Simulation summary

Sc2GaGe (Amm2)
functional: DFT-r2SCAN
shear modulus G: 63.9 GPa
Young's modulus: 156 GPa
Poisson's ratio: 0.22
ρ: 4.96 g/cc
bulk modulus −V(∂P/∂V): 91.5 GPa
universal anisotropy index A^U: 0.42

HfCoBC (P4/nmm)
functional: DFT-r2SCAN
mean local plus induced spin moment per Co atom: 0.10 μ_B